r2SCAN with HSE06 band edges run on scheelite-type ZrGeO₄, Ge_{Zr} center (remark: further charges may be stable) finished: trap level E_t − E_v (4+/0) = 0.97 eV, trap depth E_c − E_t (4+/0) = 4.81 eV, trap level E_t − E_v (0/2-) = 3.72 eV, trap depth E_c − E_t (0/2-) = 2.05 eV